Q: What does ωB97M-V//PBE0-D3(BJ) give for the gas-phase reaction SnH2(AsH3) → SnH2 + AsH3 (remark: not checked against measurements)?
A: The enthalpy of bond dissociation at 298 K is 48.2 kJ/mol, the Gibbs free energy of reaction at 298 K and 1 bar is 12 kJ/mol, the Gibbs free energy of reaction at 500 K and 1 bar is -13 kJ/mol and the Gibbs free energy of reaction at 700 K and 1 bar is -37 kJ/mol.

Q: What does B2GP-PLYP-D3(BJ)//ωB97X-D3(BJ) give for the gas-phase ion-pair formation e⁻ + GaMe2(NSi2H6) → GaMe2⁺ + NSi2H6⁻ + e⁻ (remark: not checked against measurements)?
A: The thermodynamic threshold (T = 0 K) is 7.36 eV.

Q: What does r2SCAN ΔSCF on r2SCAN+rVV10 geometries give for an O atom (in Cl3GaHHfO2; bonded to H and Ga; accepting an H bond from O) of the adsorbed product of the step Ga-O-H* + HfCl4 → Ga-O-HfCl3* + HCl (earlier: GaMe3 binds at O-H and loses Me as CH4, then H2O replaces the grafted group's Me with OH, releasing CH4 (twice)) on (101)-oriented α-cristobalite SiO2 with a single-silanol surface concentration of 4.9 × 10¹⁴ cm⁻² (coverage 0.61 per nm²) (remark: not checked against measurements; the product may have lower forms)?
A: The O 1s BE shift from O with 2 bonded H neighbors in H2O vapor is -2.04 eV, the O 1s initial-state shift vs. O bound to 2 H in H2O(g) is 0.30 eV and the O 1s final-state shift (screening part only) vs. O bonded to 2 H in H2O(g) is -2.34 eV.

Task: estimate the transition-state theory on optB88-vdW//r2SCAN+rVV10 result for MoCl5 adsorbed on a full inhibitor layer of ethanol (bound by EtOH → C2H5O* + ½ H2; 5.7 per nm²), less one molecule per cell, on bare (0001) face of ruthenium (1.57 nm² cell) (remark: not checked against measurements; the inhibitors move aside, over an unknown barrier; with estimated vibrations).
Answer: Arrhenius activation energy E_a,des for desorption of the intact molecule, T = 400 °C 4.17 eV, log10 of the molecular desorption rate constant in s⁻¹ at 250 °C -21.6, log10 of the molecular desorption rate constant in s⁻¹ at 400 °C -12.6 and log10 of the molecular desorption rate constant in s⁻¹ at 550 °C -6.9

Task: estimate the DD-r2SCAN result for S on O's site in InGaZnO4 [P2/m] (with its cations ordered, on the O site with 1 Ga + 3 In neighbours at a mean 2.15 Å, net spin 0 μB at charge +6 and 1 μB at charge +5, in a metastable form at charge +6) (remark: it has rearranged away from the named sites; the same atoms are lower as another defect; one charge is never the lowest (negative U); an unsure charge correction; such values missed their lab check).
Answer: reorganization energy in charge state +6, from the optimized geometry of charge state +5 2.36 eV, Huang–Rhys factor in charge state +6, starting from the geometry of charge state +5 72, effective phonon energy ħΩ in charge state +6, along the +6/+5 configuration coordinate 31 meV and effective phonon energy ħΩ in charge state +5, along the +6/+5 configuration coordinate 26 meV

Q: What does PBEsol on r2SCAN geometries give for substitutional Zr on the Ti site in amorphous TiN (mean over sites) (remark: not checked against measurements; a learned potential made the glass; sites were chosen for an easy hop of the host's atom)?
A: The binding energy of the solute–V_Ti pair at neighbouring sites (positive = bound) is 0.14 eV, the E_m (hop into adjacent Ti vacancy) is 1.61 eV and the ΔE_a vs Ti self-diffusion, vacancy hop (barrier difference − binding) is 0.04 eV.

Task: estimate the HSE06+D3(BJ)//r2SCAN+rVV10 result for a single Pd atom adsorbed on monolayer MoS2 (unreacted with the surface) (remark: the same calculation in r2SCAN+rVV10 missed its lab check).
Answer: energy required to remove the adatom from the surface to vacuum as a free atom 2.28 eV

Q: What does transition-state theory on r2SCAN+rVV10 give for the reaction [C4H9S]* + HfCl4 → Cl* + [C4H9S]HfCl3* at a full inhibitor layer of butanethiol (bound by BuSH → C4H9S* + ½ H2; 5.9 per nm²), less one molecule per cell, on bare (110) face of molybdenum (1.54 nm² cell, gas at 10 Pa) (remark: not checked against measurements; from a constrained structure, not a true saddle; the top may be a constrained point on the way into the layer; with estimated vibrations)?
A: The Arrhenius activation energy of the reaction from the adsorbed state at 250 °C is 1.72 eV, the log10 of the pre-exponential factor for the reaction from the adsorbed state in s⁻¹ at 250 °C is 12.8, the decadic logarithm of the rate coefficient in s⁻¹ for reaction out of the adsorbed state at 250 °C is -3.7, the log10 of the back-reaction rate constant in s⁻¹ at 250 °C is -11.4 and the log10 of the reaction probability at 250 °C is -17.7.